Li2LaCd in Fm-3m, on the lattice of Li2LaIn by MACE-MPA-0 (machine-learned potential) -> bulk modulus 32 GPa
MgSiO3 in C2/m by rigid-ion Morse (force field) -> lowest optical-branch frequency at the BZ center (negative for an imaginary mode) -167.0 cm⁻¹
TaW2MoN4 in Amm2, no. 38 by r2SCAN meta-GGA -> unit-cell edge length a 2.878 Å, lattice parameter b 5.764 Å, lattice constant c 9.995 Å, density 14.03 g/cm^3, mean nearest-neighbour distance 2.184 Å
Zn2GeP2Br2 in C2, no. 5 by GGA-PBE (remark: doubtful) -> reciprocal of the direction-averaged inverse hole effective mass 0.725 m_e
V2O5 in I4/mmm, no. 139 by GGA-PBEsol -> unit-cell edge length a 4.923 Å, lattice constant c 8.730 Å, density 2.854 g/cm^3, mean nearest-neighbour distance 1.772 Å [expt.: V2O5 (rhombic, Pmmn): density 3.357 g/cm³ (291 K)]
Na3LiMn8O16 in Pm by PBE+U -> average volume per atom 10.5 Å³/atom
SnHgSe2, sheet by GGA-PBEsol -> ionization energy 5.51 eV
Ba4Zn2AsPBi2 in Cm, no. 8 by GGA-PBE -> average volume per atom 34.3 Å³/atom
wurtzite AlSb in P63mc, +1.5% biaxial strain in the (0001) plane, other dimensions held by GGA-PBEsol (remark: doubtful) -> direction-averaged optical dielectric constant 12.02, n_∞ (orientational average) 3.467 [expt.: unstrained AlSb (F-43m): refractive index 3.2 (298 K); unstrained AlSb (zincblende, F-43m): electronic permittivity 10.24 (from refractive index)]
BaAuTeF in P4/nmm, no. 129 by GGA-PBE -> reciprocal of the direction-averaged inverse hole effective mass 0.393 m_e
CoNi3GeSi3 in Pm by DFT-LDA (remark: doubtful: it includes the strain energy of another functional's geometry) -> formation energy per atom -0.48 eV per atom
Ca6N2SbAs in Fm-3m, no. 225, +2.4% biaxial strain in the (110) plane, other dimensions held by GGA-PBE -> mean nearest-neighbour distance 2.641 Å, min. As–1NN distance 3.411 Å, longest As–neighbour distance in the first coordination sphere 3.493 Å
CaFe2PAs in I4mm, no. 107 by GGA-PBEsol -> average volume per atom 14.9 Å³/atom
HfZr2TaO8 in C222 by DFT-LDA (remark: doubtful: it includes the strain energy of another functional's geometry) -> formation energy per atom -3.55 eV per atom
Ce2YScO6 in P3m1, no. 156 by GGA-PBE -> largest single-site spin moment (m_max) 0.832 μ_B
MoReS4 in Pm, no. 6, -0.5% uniaxial strain along [100] by r2SCAN meta-GGA -> computed bandgap energy 0.00 eV